DFT results

gaseous ZrCl3, name: zirconium trichloride
functional: B2GP-PLYP-D3(BJ)//ωB97X-D3(BJ)
remark: not checked against measurements
AIE: 7.83 eV
VEA: 1.27 eV

α-quartz SiO2 in P3221, Cu on Si's site, charge -1, spin 1, about C2 symmetry, nucleus: Cu with 4 O at 1.81 to 1.82 Å, part of the defect and with the most spin
functional: HSE06
remark: transition-metal guests' couplings missed their lab check; much of the isotropic part may be the PAW potential's error; the orbital term is left out, and may be large
principal value of A(⁶³Cu) closest to zero: -151 MHz
principal copper-63 hyperfine component of intermediate magnitude: -290 MHz
largest-magnitude principal value of the ⁶³Cu hyperfine tensor: -308 MHz
⁶³Cu Fermi contact term due to core polarisation: -170 MHz

F adatom on GaN(0001) with 0.75 ML NH2 and 0.25 ML NH3 (per top-layer Ga atom), coverage 0.95 per nm², reacted: HF (with H from the surface, unbound)
functional: rev-vdW-DF2//r2SCAN+rVV10
remark: not checked against measurements; the slab has an unscreened polarization field; other products may be lower
ΔE_ads, reactive, from the gas phase (exothermic < 0): -2.28 eV

bare Si(100), with buckled dimers (p(2×2)), surface Si atom (bonded to 3 Si, and to Cl of the adsorbate; 0.4 Å below the adsorbate-free surface's top heavy atom; one of 2 alike) beside intact adsorbed ZrCl4, coverage 0.85 per nm²
functional: r2SCAN+rVV10
remark: partly dissociated, with a bond stretched by over 18%; at best metastable, as a reacted form is lower
smallest bond length d(Si–Si): 2.33 Å
max. Si-Si bond distance: 2.39 Å
silicon–chlorine bond distance to the adsorbate: 2.18 Å

one zirconium atom on a free-standing graphene sheet with a four-atom vacancy (a carbon atom and its three bonded neighbours removed)
functional: r2SCAN+rVV10
remark: not checked against measurements; leaving the opening costs more
activation energy for penetration of the sheet from the site where it lands: 0.19 eV

HfO2 in the tetragonal P42/nmc structure with Ca replacing 3.12% of the cations, charge-balanced by vacancies on 1.56% of the O sites, in-plane lattice fixed to the polar phase's (001) plane at -2% biaxial strain, most stable orientation of this phase, one Hf31CaO63 special quasirandom structure
functional: r2SCAN+rVV10
remark: this method missed its lab check
average low-frequency dielectric constant at constant strain: 47.0
static κ normal to the film at fixed strain, in-plane fourfold axis: 68.4
lowest principal low-frequency permittivity at constant strain, electronic plus ionic: 18.4
intermediate principal value of the clamped static dielectric tensor: 53.4
maximum principal static dielectric constant, strain-clamped: 69.3

InGaZnO4 in the amorphous phase, O atom (bonded to 1 In, 1 Ga and 2 Zn; 2.99 Å from the defect) at an O vacancy holding one H (charge -1; as H on metal; the missing O was bonded to 2 In and 2 Zn; nearest metals Zn at 1.6 Å, Zn at 2.2 Å, In at 2.3 Å, In at 2.6 Å and Zn at 3.1 Å)
functional: r²SCAN
remark: not checked against measurements; a learned potential made the glass; it may ionize in a larger cell; metals trap two of the electrons, and in HSE06 such forms are almost never as stable as charge +1; includes a lasting rearrangement of the glass; without the cell's charged background, about 0.2 eV higher per unit of positive charge; with the core hole its sign may differ
initial-state O 1s core-level binding energy shift relative to the O average in the defect-free film: 0.47 eV
defect-induced initial-state shift in the O 1s binding energy of the same atom: 0.16 eV

m-hafnia, Sn atom occupying a Hf lattice site, charge -2, atom: O with 3 Hf at 2.10 to 2.16 Å and 1 Sn at 2.60 Å, 2.6 Å from the defect
functional: PBEsol ΔSCF on r2SCAN geometries
remark: such values missed their lab check
O 1s binding energy shift with respect to the corresponding site in the pristine bulk: -0.97 eV
O 1s core-level binding energy shift relative to the average over O sites in the perfect crystal: -0.73 eV

reaction Al(CH3)* + H* → Al* + CH4* on Al/Ni-terminated NiAl(110)
functional: harmonic transition-state theory on r2SCAN+rVV10//rev-vdW-DF2
remark: the same calculation in rev-vdW-DF2 missed its lab check on barriers
base-10 logarithm of the per-site forward rate constant in s⁻¹ at 200 °C and unit coverages: -8.8
base-10 logarithm of the per-site forward rate constant in s⁻¹ at 300 °C and unit coverages: -5.0
base-10 logarithm of the per-site forward rate constant in s⁻¹ at 400 °C and unit coverages: -2.4
log10 of the reverse reaction rate per site in s⁻¹ at unit coverages and 300 °C: 2.9

the gas-phase dissociative electron attachment e⁻ + C2F3 → C2F2 + F⁻, parent molecule: trifluorovinyl radical
functional: CCSD(T)//ωB97X-D3(BJ)
remark: not checked against measurements
thermochemical reaction threshold ΔE(0 K): -0.23 eV

hydroxyl-covered MgO(111) with a starting bridging OH coverage of 13.1 nm⁻², after HF adsorption to 2.2 nm⁻², removal of one surface atom as H2O(g), 0.92 nm² surface cell
functional: HSE06//r2SCAN+rVV10
remark: not checked against measurements; a rebuilt layer, which a real surface needn't reach; an upper bound
lowest removal energy found among the sites, with any ligands supplied by the surface: 0.46 eV

CH2CH(C)C(CCH)CHC(a) → CH2CHC(CCH)CHC(a) + C(a) on the ruthenium (10-15) surface
functional: rev-vdW-DF2
remark: this method missed its lab check
activation barrier relative to the adsorbed reactant: 0.55 eV

HF attack on cluster-modeled low-k organosilicate (Si(OSiH3)3-CH3) in water with Si-C bond rupture, 1 M etchant, +3 explicit H2O, direct reaction, no adduct formed
functional: ωB97M-V/SMD//B3LYP-D4
remark: this method missed its lab check
free energy of activation ΔG_act (25 °C, max. rise from reactants or any prior minimum): 174.9 kJ mol⁻¹
per-bond log10 TST rate (rate in s⁻¹) for 1 M etchant at T = 25 °C: -17.8
per-bond log_10(k_TST/L mol⁻¹ s⁻¹) at 25 °C in the dilute limit: -17.8

cubic ruthenium aluminide in #221, one H atom captured by the Al monovacancy
functional: RPBE on rescaled r2SCAN geometries
remark: not checked against measurements; the lone vacancy reconstructs, with one Ru atom moved from its own site to a site of Al
common logarithm of the vacancy content per matrix atom that puts half of the H in H–vacancy complexes at 100 °C: -8.0
common logarithm of the vacancy content per matrix atom that puts half of the H in H–vacancy complexes at 400 °C: -4.4
common logarithm of the vacancy content per matrix atom that puts half of the H in H–vacancy complexes at 800 °C: -2.8

surface reaction MoCl4_ads → MoCl3_ads + Cl_ads on Mo(110) with 6.2 × 10¹⁴ cm⁻² of preadsorbed O, surface cell area 1.12 nm²
functional: rev-vdW-DF2
remark: the layer rearranges into a higher form than its reference, and a lower one may exist
Mo-Cl bond length in the transition state (breaking bond): 3.19 Å
rigid-slab imaginary frequency at the first-order saddle point, given as a positive number: 98 cm^-1
net charge on the adsorbate at the saddle point (Bader partitioning): -1.48 e
zero-point vibrational energy correction to the forward reaction barrier: -0.02 eV

reaction MoH* + H* → Mo* + H2* on Si-terminated hexagonal MoSi2(10-11)
functional: optB88-vdW//rev-vdW-DF2
remark: the same calculation in rev-vdW-DF2 missed its lab check; probably too high; only an estimate, as no saddle converged
activation barrier from reactants adsorbed at infinite separation: 0.75 eV

amorphous gallium-zinc oxide (2:1 Ga:Zn), Ga atom (bonded to 5 O; 3.85 Å from the defect) at an O vacancy holding one H (charge -1; as H on metal; the missing O was bonded to 2 Ga and 2 Zn; nearest metals Ga at 1.1 Å, Ga at 1.7 Å, Zn at 2.5 Å, Ga at 3.2 Å and Zn at 3.4 Å)
functional: HSE06 on r2SCAN geometries
remark: such values missed their lab check; a learned potential made the glass; metals trap two of the electrons, and in HSE06 such forms are almost never as stable as charge +1; includes a lasting rearrangement of the glass; the sign means little, as η is near 1
⁷¹Ga quadrupolar coupling constant C_Q: 6.4 MHz

a-InGaZnO (In:Ga:Zn = 10:1:1), O atom (bonded to 4 In; 3.42 Å from the defect) at interstitial H (charge +1; as a hydroxyl; nearest metals In at 2.5 Å, In at 2.7 Å, Ga at 2.7 Å, In at 2.8 Å and In at 2.9 Å)
functional: LAK on r2SCAN geometries
remark: such values missed their lab check; a learned potential made the glass; includes a lasting rearrangement of the glass
NQCC C_Q for ¹⁷O: 1.44 MHz

reactant complex of the gas-phase ligand exchange Ir(C2H4)2Cp + AlCl3 → Ir(C2H4)2Cl + AlCpCl2, calculated as a singlet
functional: ωB97M-V//ωB97X-D3(BJ)
remark: not checked against measurements
enthalpy relative to the separated reactants at 298 K: -132.8 kJ mol⁻¹

amorphous In-Ga-Zn oxide (In:Ga:Zn = 2:2:1), Ga atom (with a share of the trapped electrons; neighbours O at 1.89, 1.90 and 1.90 Å; nearest metal In at 2.59 Å; 2.83 Å from the defect) at interstitial H (charge -1; as a hydroxyl; nearest metals Zn at 2.3 Å, Zn at 2.4 Å, Ga at 2.7 Å, Zn at 2.7 Å and Ga at 2.7 Å)
functional: LAK ΔSCF on r2SCAN geometries
remark: not checked against measurements; a learned potential made the glass; the structure isn't a minimum in HSE06; metals trap two of the electrons, and in HSE06 such forms are almost never as stable as charge +1; without the cell's charged background, about 0.2 eV higher per unit of positive charge
ΔBE(Ga 2p) relative to the Ga mean in the defect-free film: -0.59 eV

amorphous indium-zinc oxide (1:3 In:Zn), O atom (bonded to 1 In and 3 Zn; 3.69 Å from the defect) at interstitial H (charge +1; as a hydroxyl; nearest metals Zn at 2.4 Å, Zn at 2.4 Å, Zn at 2.4 Å, In at 2.5 Å and In at 2.7 Å)
functional: r²SCAN
remark: not checked against measurements; a learned potential made the glass; without the cell's charged background, about 0.2 eV higher per unit of positive charge; with the core hole its sign may differ
initial-state O 1s core-level binding energy shift relative to the O average in the defect-free film: -0.12 eV
defect-induced initial-state shift in the O 1s binding energy of the same atom: -0.03 eV

the gas-phase addition MoO2Cl2 + SiH4 → Mo(SiH3O)(OH)Cl2
functional: ωB97X-D3(BJ)
Hirshfeld charge at the Mo center of the product: 0.78 e
Hirshfeld charge at the Si center of the product: 0.39 e

gas-phase dissociative electron attachment e⁻ + GeMe2Br → GeMeBr + CH3⁻
functional: B2GP-PLYP-D3(BJ)//ωB97X-D3(BJ)
remark: not checked against measurements
thermochemical reaction threshold ΔE(0 K): 1.75 eV

RuCpEt(CO)2 adsorbed on TiN(111), with a full layer of O in the places of the next N, molecularly adsorbed at 1.08 per nm²
functional: r2SCAN+rVV10
remark: not checked against measurements; an idealized termination
adsorption energy, defined as E(adsorbate/surface) − E(surface) − E(free adsorbate): -0.65 eV